Calculated properties

compound  symmetry  method  interband ε_2 at 0.5 eV  interband ε_2 at 0.75 eV  interband ε_2 at 1 eV  interband ε_2 at 1.25 eV  interband ε_2 at 1.5 eV  interband ε_2 at 2 eV
PtRh₂Zn₄  #139  r²SCAN  39  17  26  29  27  29